Computed values

Task: estimate the r²SCAN, averaged at 300 K result for zinc phosphorus triselenide (space group P-31m).
Answer: average effective mass of holes 0.55 m_e

Q: What does r²SCAN, averaged at 300 K give for Lu3InGe4O14 (space group R-3m)?
A: The average effective mass of holes is 2.20 m_e.

Q: What does r²SCAN+rVV10, averaged at 300 K give for PbAlI5 (space group P4/n)?
A: The average effective mass of holes is 0.44 m_e.

Q: What does PBE, averaged at 300 K give for MnVSe (space group F-43m)?
A: The average effective mass of holes is 0.85 m_e.

Q: What does r²SCAN+rVV10, averaged at 300 K give for Si7PH7 (space group Pm)?
A: The average effective mass of holes is 0.37 m_e.

Task: estimate the r²SCAN+rVV10, averaged at 300 K result for Cd3Te2Br2 (space group P-4m2).
Answer: average effective mass of holes 0.79 m_e

Q: What does r²SCAN+rVV10, averaged at 300 K give for Lu2CI2 (space group P-3m1)?
A: The average effective mass of holes is 0.63 m_e.

Task: estimate the r²SCAN, averaged at 300 K result for In3AsS3 (space group Amm2).
Answer: average effective mass of holes 1.63 m_e

Q: What does r²SCAN+D4, averaged at 300 K give for GaTeBr (space group Pnnm)?
A: The average effective mass of holes is 0.81 m_e.

Q: What does a calculation of effective masses (r²SCAN on HSE06's structure, without spin-orbit coupling) give for c-sodium thioantimonate?
A: The average effective mass of holes is 1.61 m_e, the electron density-of-states effective mass is 1.029 m_e, the smallest principal value of the conduction-band effective mass tensor is 0.941 m_e, the electron effective mass in the heaviest direction is 0.941 m_e, the splitting between the lowest and next conduction bands at the conduction band minimum is 1.94 eV and the hole density-of-states effective mass is 3.097 m_e.

Q: What does r²SCAN+rVV10, averaged at 300 K give for InSI (space group Pmmn)?
A: The average effective mass of holes is 0.57 m_e.

Q: What does r²SCAN, averaged at 300 K give for Sr3Zn2In4P6 (space group R-3m)?
A: The average effective mass of holes is 0.257 m_e.

Task: estimate the r²SCAN, averaged at 300 K result for LiAl7Si2N10 (space group Pca21).
Answer: average effective mass of holes 2.54 m_e

Q: What does r²SCAN, averaged at 300 K give for CsSn2Br5 (space group I4/mcm)?
A: The average effective mass of holes is 3.465 m_e.

Task: estimate the r²SCAN+D4, averaged at 300 K result for copper(I) iodide-V.
Answer: average effective mass of holes 0.80 m_e
Experiment gives CuI (F-43m) a hole mass of 1.4 m_e (from emission band temperature shift, exciton-electron collision emission).

Task: estimate the r²SCAN, averaged at 300 K result for SeS2 (space group P-3m1).
Answer: average effective mass of holes 0.56 m_e